1. C$_{3}$CdHg$_{2}$N$_{6}$ (C2/m): DFT-HSE06 (remark: doubtful: the cell and its end members may not have kept one structure) CdCN$_{2}$–HgCN$_{2}$ mixing energy (R$\bar{3}$m endmembers as reference) -0.277 meV per atom